1. NaBaNb2O6 (P4/mmm): r2SCAN ρ_ab (phonon-limited, 300 K) 16.97 μΩ-cm, phonon-induced electrical resistivity in the c direction at room temperature 15.87 μΩ-cm, electron-phonon interaction constant lambda 0.215, electron mean free path at room temperature 13.64 nm
2. MnFeGa2 (P4/mmm): HISS (remark: doubtful: it relaxed to a cell whose proportions differ from the given one's by over 8%) density of electronic states g(E) within roughly 0.4 eV on either side of the Fermi level 0.248 states/eV per atom, spin polarisation near the Fermi level 1.60 %, maximum local spin moment 4.184 μ_B
3. hexagonal VSi2: HISS density of electronic states g(E) within roughly 0.2 eV on either side of the Fermi level 0.330 states/eV per atom
4. Ni2AgAl3 (P4/mmm): PET-OMat-S (machine-learned potential) softest optical mode frequency at q = 0 (negative if unstable) 73.80 cm-1
5. Ru4GeSi3 (R3): BEEF-vdW softest optical mode frequency at q = 0 (negative if unstable) 145.2 cm-1
6. MoFe3Si2 (P4/mmm): LDA (VWN) calculated band gap 0.00 eV
7. CuInSn (F-43m): HSE06 density of electronic states g(E) within roughly 0.2 eV on either side of the Fermi level 0.309 states/eV per atom, Fermi-surface average of v_F 13.43 10⁵ m/s
8. base-centered orthorhombic (BCO) NiTi, -0.5% isotropic strain within the (001) plane: LDA density of electronic states g(E) within roughly 0.2 eV on either side of the Fermi level 0.724 states/eV per atom, Fermi-surface average of v_F 2.079 10⁵ m/s
9. Cd2Hg2SeS2Te (Pm): r2SCAN mean atomic volume 28.8 Å^3/atom
10. Sc2In3AlN6 (Cmmm): PET-OMAD-S (machine-learned potential) isotropic shear modulus μ (Hill approximation) 108.1 GPa, Young's modulus (Voigt–Reuss–Hill average) 271.7 GPa, ν_VRH 0.256, longitudinal wave velocity of the polycrystalline aggregate 7.084 km s⁻¹, v_t (polycrystal) 4.055 km s⁻¹, θ_D from elastic constants 594.7 K
11. Ba2Ru2RhAuB4 (C222): vdW-DF3-opt2 mean atomic volume 17.7 Å^3/atom
12. In4NP2Sb (P3m1): PET-OMat-S (machine-learned potential) isotropic shear modulus μ (Hill approximation) 21.26 GPa, Young's modulus (Voigt–Reuss–Hill average) 56.36 GPa, elastic tensor component C11 77.08 GPa, elastic tensor component C12 38.91 GPa, elastic tensor component C13 36.98 GPa, elastic tensor component C33 108.9 GPa
13. Ta3MoAsP3 (Amm2): PET-OMAD-S (machine-learned potential) mean atomic volume 15.5 Å^3/atom
14. VTe2 (P-6m2): rVV10 (remark: without LO-TO splitting) ω_max(Γ) 270 cm-1
15. ZrTa2Rh9 (P-3m1): HSE06 density of electronic states g(E) within roughly 0.4 eV on either side of the Fermi level 0.409 states/eV per atom, isotropic shear modulus μ (Hill approximation) 161.5 GPa, Young's modulus (Voigt–Reuss–Hill average) 405.5 GPa, frequency of the highest optical mode at Γ in the computed cell 263.2 cm-1, energy of mixing ΔE_mix (reference states: TaRh3 and ZrRh3, both in space group Pm-3m) -6.382 meV/atom, ν_VRH 0.255
16. Cs3H2F (Immm): PBEsol softest optical mode frequency at q = 0 (negative if unstable) 38.20 cm-1, average high-frequency dielectric constant 2.989, direction-averaged n(0) 1.729
17. Ru3Sb2 (P-3m1): PBEsol mean atomic volume 17.5 Å^3/atom
18. Ir4Ga4AlB (C2/m): PET-OMAD-S (machine-learned potential) mean atomic volume 14.4 Å^3/atom
19. MgAl3 (Fmmm): HSE06 mean atomic volume 17.7 Å^3/atom
20. BaLaZr2O5 (P4/mmm), in the unit cell of BaLaTi2O5: r2SCAN average nearest-neighbour interatomic distance 2.170 angstrom, mean bond length between the Zr site and its 5 nearest neighbours 2.018 angstrom
21. SnTiS2Se2 (P3m1), at 4 GPa: r²SCAN+rVV10 softest optical mode frequency at q = 0 (negative if unstable) 24.53 cm-1
22. NaAcSeTe (R3m): r2SCAN formation enthalpy -1.83 eV per atom
23. Sn2PtS6 (P-3m1): r²SCAN+rVV10 formation enthalpy -0.56 eV per atom
24. Ca3Hf2ZrN6 (C2/m): PBEsol longitudinal wave velocity of the polycrystalline aggregate 7.159 km s⁻¹, v_t (polycrystal) 4.410 km s⁻¹, θ_D from elastic constants 618.7 K